Task: estimate the MACE-MPA-0 (machine-learned potential) result for BaSrNbPbO6 (Pmmm).
Answer: ΔHf -2.4 eV atom⁻¹

Task: estimate the PBEsol result for Fe₂Mn (#12).
Answer: ΔHf 0.0 eV atom⁻¹